DFT-PBEsol run on Mn2NiZn in P4/mmm finished: total magnetic moment per atom = 1.8 Bohr magnetons per atom
DFT-PBEsol run on Fe2MnNi9 in P4/mmm, (110) biaxial strain, ε = +1.5% finished: total magnetic moment per atom = 1.2 Bohr magnetons per atom